| compound | symmetry | case | method | remark | result |
|---|---|---|---|---|---|
| monoclinic SrCa2PbTeSe3 | Pm | - | r2SCAN-L | doubtful | electron band mass 0.34 mₑ |
| orthorhombic TiCoIrAl | Pmmm | - | LDA | doubtful: it includes the strain energy of another functional's geometry | formation energy -0.78 eV/atom |
| triclinic AsF4 | P1 | - | MACE-MPA-0+D3(BJ) (machine-learned potential) | - | min. optical phonon freq. at Γ (imag. as negative) 44.21 1/cm |
| In2SbTe | P4/mmm | - | r2SCAN | - | lattice constant a 4.364 Å; lattice constant c 6.098 Å; calculated density 6.849 g/cc; nearest-neighbor distance averaged over all atoms 3.049 Å |
| tetragonal AgPdAu6 | I4/mmm | - | MS0 | - | volume per atom 16.5 Å^3/atom |
| Li2ZnBr2Cl2 | Cmm2 | - | vdW-DF-cx | - | ΔH_mix relative to Li2ZnBr4 (P-42m) and Li2ZnCl4 (P-42m) -0.260 meV atom⁻¹ |
| beta-cristobalite SiO2 | I-42d | +4.5% biaxial strain in the (100) plane, other dimensions held | Tersoff (force field) | - | strain energy 36.39 meV atom⁻¹; direction-averaged in-plane stress σ_ip (positive for tension) 7.659 GPa |
| tetragonal RbCl2F | P4/mmm | -0.5% uniaxial strain along [100] | BEEF-vdW | - | strain energy 0.098 meV atom⁻¹; σ (uniaxial, tension positive) -0.125 GPa |
| CsLi2LaI6 | R3 | - | HSE06 | - | computed energy gap 4.28 eV |
| orthorhombic In3BP3As | Amm2 | - | PBEsol | without LO-TO splitting | highest phonon wavenumber at q = 0 (without LO–TO splitting) 603 1/cm |
| AsTeBr | P63mc | on the lattice of AsSeBr | DD-PBE0 | - | computed energy gap 0.78 eV |
| AgSn2Te3 | Immm | +2% uniaxial strain along [010] | PET-MAD-S 1.6 (machine-learned potential) | - | strain energy 2.777 meV atom⁻¹; σ (uniaxial, tension positive) 1.415 GPa |
| orthorhombic In7N3As3Sb | Imm2 | -0.8% uniaxial strain along [001] | PET-OMAD-S (machine-learned potential) | - | volume per atom 22.7 Å^3/atom |
| monoclinic Hf3Te2SeH3I3 | Cm | - | HSE06+D3 | - | calculated density 7.932 g/cc; nearest-neighbor distance averaged over all atoms 2.482 Å; lattice constant a 6.387 Å; lattice parameter b 11.06 Å; lattice constant c 7.722 Å; lattice angle β of the conventional cell 105.9 degrees |
| orthorhombic In5NP3As | Imm2 | -3% uniaxial strain along [100] | HSE06 | - | computed min. direct gap 0.312 eV |
| cubic NaAu3ZrSe4 | P-43m | - | WC | - | bulk elastic modulus 43 GPa |
| rhombohedral ordered W0.5Mo0.5O3 | R3m | at 2 GPa | r2SCAN | - | volume per atom 13.9 Å^3/atom |
| tetragonal ScRhCu2 | P4/mmm | - | HSE06 | doubtful: it includes the strain energy of another functional's geometry | formation energy -0.55 eV/atom |
| monoclinic ordered Cs1.5K0.5AuBi | Pm | - | PBEsol | - | formation energy -0.41 eV/atom |
| Ba2LaTaO6 | C2/m | -2% biaxial strain in the (001) plane | HSE06 | - | computed energy gap 5.01 eV |
| MgAg2SnS4 | P-42m | - | HSE06 | - | computed energy gap 1.66 eV |
| AgCu2Ga | P4/mmm | - | BLYP | - | average DOS within approximately ±0.2 eV of the Fermi level 0.323 states/eV per atom; mean Fermi speed 10.22 10⁵ m/s |
| Li4CuNBrCl | Imm2 | -1% biaxial strain in the (010) plane | WC | - | volume per atom 16.2 Å^3/atom |
| rhombohedral Ca2Ir3Si | R-3m | - | PET-MAD-S 1.6 (machine-learned potential) | - | formation energy -0.71 eV/atom |